Calculated properties

| crystal | case | theory | remark | result |
|---|---|---|---|---|
| the 180° domain wall on (21-30) in wurtzite MgTe | an IDB* with a kink every 2½ cells, whose step moves those kinks, at -3% biaxial strain across the polar axis | r2SCAN+rVV10 | - | d_mean(Mg) inside a domain 2.759 angstrom; mean Mg bond length at the domain wall 2.753 angstrom; average bond distance around Mg in the transition state of domain-wall migration 2.747 angstrom |
| amorphous Ga-Zn oxide (Ga:Zn = 1:1) | Zn atom (neighbours O at 1.86, 1.87 and 2.02 Å; nearest metal Zn at 2.79 Å; 1.94 Å from the defect) at an O vacancy (charge +1; the missing O was bonded to 1 Ga and 2 Zn; nearest metals Ga at 1.6 Å, Zn at 1.9 Å, Zn at 1.9 Å, Zn at 3.4 Å and Zn at 3.5 Å) | LAK on r2SCAN geometries | not checked against measurements; a learned potential made the glass; the isotropic part lacks core polarization; this form is never the stable one in HSE06 | isotropic part of the ⁶⁷Zn hyperfine interaction 29.2 MHz; smallest-magnitude principal value of the ⁶⁷Zn hyperfine tensor 21.2 MHz; intermediate-magnitude principal value of the ⁶⁷Zn hyperfine tensor 26.3 MHz; ⁶⁷Zn hyperfine principal value (largest in magnitude) 40.0 MHz |